DFT results

## AlTaN2O(010) surface [Cc], 9.2 Å thick film
vdW-DF-cx results
remark: doubtful: it includes the strain energy of another functional's geometry
surface energy: 1.78 J/m²

## cadmium magnesium zinc oxide (Cd3MgZn2O6) [P31m], (10-10) face, 15.2 Å thick film
r2SCAN+D4 results
remark: doubtful: it includes the strain energy of another functional's geometry
surface energy: 0.91 J/m²

## titanium monosilicide(010) surface [Cmmm], 10.5 Å thick film
WC results
remark: doubtful: it includes the strain energy of another functional's geometry
surface energy: 1.41 J/m²

## chalcopyrite copper gallium diselenide(110) surface, 8.0 Å thick film
r2SCAN+D3(BJ) results
remark: doubtful: it includes the strain energy of another functional's geometry
surface energy: 0.58 J/m²